Calculated properties

| Compound | Space group | System | Method | Calculated band gap Eg [eV] | expt. |
|---|---|---|---|---|---|
| TaNb2Cr2Mo | Cmmm | (010)-plane biaxial strain: +1.2% | DFT-HSE06 | 0.0 | - |
| HfZrMo4 | F-43m | in the HfZrCo4 lattice | DFT-HSE06 | 0.0 | - |
| VRu | P4/nmm | - | DFT-r2SCAN | 0.0 | VRu (CsCl type, Pm-3m): band gap 0 eV (a metal, no gap) |
| HgGeO3 | R-3c | - | PBE0 | 2.4 | - |
| TaTiPd2 | P4mm | - | DFT (LDA) | 0.0 | - |
| MgCN2 | R-3m | - | MS1 | 4.3 | - |
| Hg3Zn3S5Se | P3m1 | - | PBE0 | 2.0 | - |
| P8SeS3 | Cm | - | HSE06+D3(BJ) | 0.9 | - |